formula	space group	system	theory	remark	avg. 1NN radial relaxation around the defect (+ outward, − inward) [Å]	displacement d_max of the most displaced host atom [Å]
Hf₃VC₄ (hafnium vanadium carbide)	Pm3̄m, cubic	neutral point defect Va_V, 32-atom simulation cell	DFT (r2SCAN)	-	0.207	0.207
SnGe₁₁ (tin germanide)	Pm, monoclinic	neutral point defect Vac_Ge (site 9 of 11), 24-atom simulation cell	DFT (r2SCAN)	-	-0.470	1.947
Al₂Ga₅As₃Sb₄	Imm2, orthorhombic	neutral point defect Al_As (next to 1 Al and 3 Ga), 28-atom simulation cell	DFT (r2SCAN)	-	0.021	0.138
GaZnCuY₃Mg₃	P3, trigonal	neutral point defect Vac_Y, 27-atom simulation cell	DFT (r2SCAN)	-	-0.015	0.186
spinel MnSc₂S₄	-	neutral point defect Vac_S, 28-atom simulation cell	DFT (r2SCAN)	not the ground state	0.687	1.784
lithium strontium orthosilicate (Li₂SrSiO₄)	I4̄2m, tetragonal	neutral point defect Vac_Sr, 32-atom simulation cell	DFT (r2SCAN)	-	0.076	0.212
ordered Si₀.₅Ge₀.₁₂₅Sn₀.₃₇₅	P3m1, trigonal	neutral point defect Ge_Si (site 3 of 4), 32-atom simulation cell	DFT (r2SCAN)	-	0.038	0.041
Nb2WCo9	R3m	neutral Co vacancy (site 3 of 3), 36-atom cell	DFT (r2SCAN)	-	-0.019	0.118
B₂NP	P4̄m2, tetragonal	neutral point defect P_N, 64-atom simulation cell	hybrid DFT (HSE06)	-	0.235	0.283
ordered GaP₀.₂₅As₀.₇₅	P3m1, trigonal	neutral point defect P_As (site 2 of 6), 48-atom simulation cell	DFT (r2SCAN)	-	-0.064	0.071
Cu₂SiSe₄	I4̄2m, tetragonal	neutral point defect Cu_Si, 35-atom simulation cell	DFT (r2SCAN)	-	0.030	0.080
TiSi₂NbC₄	P3m1, trigonal	neutral point defect Vac_C (next to 3 Si and 1 Ti), 32-atom simulation cell	DFT (r2SCAN)	-	-0.002	0.220
Ni₄Sc₃Ge₂Si₂	Immm, orthorhombic	neutral point defect Si_Ge, 33-atom simulation cell	DFT (r2SCAN)	-	-0.023	0.068
MgAg₂TiSe₄ (magnesium silver titanium selenide)	I4̄, tetragonal	neutral point defect Ti_Mg, 32-atom simulation cell	DFT (r2SCAN)	-	-0.025	0.064
rubidium hydrosulfide (RbHS)	Cmcm, orthorhombic	neutral point defect Vac_Rb, 24-atom simulation cell	DFT (r2SCAN)	-	-0.200	0.743
Au₃VSe₄ (gold vanadium selenide)	P4̄3m, cubic	neutral point defect Va_V, 32-atom simulation cell	DFT (r2SCAN)	-	0.575	0.779
Hf2TaSn2Se10	C2/m	neutral Se vacancy (next to 2 Hf and 1 Sn), 45-atom cell	r2SCAN+D3(BJ)	-	0.311	0.446
intermetallic PtNi₄CuAl₆	P4mm, tetragonal	neutral point defect Vac_Ni (site 2 of 4), 24-atom simulation cell	DFT (r2SCAN)	-	-0.042	0.047
Ca₂Ru₃CoGe₄ (calcium ruthenium cobalt germanide)	P4̄m2, tetragonal	neutral point defect Vac_Ge (next to 1 Ge and 4 Ru), 30-atom simulation cell	DFT (r2SCAN)	-	-0.239	0.313
Al₇P₆As	R3m, rhombohedral	neutral point defect Vac_P (site 5 of 6), 56-atom simulation cell	DFT (r2SCAN)	-	-0.153	0.398
Hf₂Zr₂SnS₁₀ (hafnium zirconium tin sulfide)	P1̄, triclinic	neutral point defect Vac_S (next to 2 Hf and 1 Zr), 30-atom simulation cell	r2SCAN+D3(BJ)	-	0.382	0.477
Rb₂GeAs₂	Ibam, orthorhombic	neutral point defect Vac_As, 30-atom simulation cell	DFT (r2SCAN)	-	-0.085	0.303
CsAg₃Br₆ (cesium silver bromide)	P1, triclinic	neutral point defect Vac_Ag (6-fold site), 30-atom simulation cell	DFT (r2SCAN)	-	0.006	0.636
CrFeCo2	P4/mmm	neutral Fe vacancy, 32-atom cell	DFT (r2SCAN)	doubtful: the run may have ended in a false, metastable or unconverged electronic or spin state	-0.106	0.489
Cs₂AgCl₇ (cesium silver chloride)	C2/m, monoclinic	neutral point defect Vac_Cl (2-fold site), 30-atom simulation cell	DFT (r2SCAN)	-	0.383	0.383
silver phosphate (Ag₃PO₄)	R3c, rhombohedral	neutral point defect Vac_Ag, 32-atom simulation cell	DFT (PBEsol)	-	0.168	0.207
MgAuF₅ (magnesium gold fluoride)	P1̄, triclinic	neutral point defect Vac_F (site 2 of 3), 28-atom simulation cell	DFT (PBEsol)	-	0.138	0.266
MgIn₅Se₈ (magnesium indium selenide)	I4̄m2, tetragonal	neutral point defect Vac_In (4-fold site), 28-atom simulation cell	DFT (r2SCAN)	-	0.003	0.097
K₂NaInI₄ (potassium sodium indium iodide)	P2/m, monoclinic	neutral point defect I_In, 32-atom simulation cell	hybrid DFT (HSE06)	-	0.095	0.478
Zr₃Cr₂N₅ (zirconium chromium nitride)	C2/m, monoclinic	neutral point defect Vac_Zr (site 2 of 2), 30-atom simulation cell	DFT (r2SCAN)	-	0.087	0.108
Sn₂Ge₃SiN₈	R3m, rhombohedral	neutral point defect Vac_Sn (4-fold site), 28-atom simulation cell	DFT (r2SCAN)	-	0.054	0.110
Cs2Lu2Bi2S	I4/mmm	neutral Cs vacancy, 35-atom cell	DFT (r2SCAN)	-	-0.030	0.120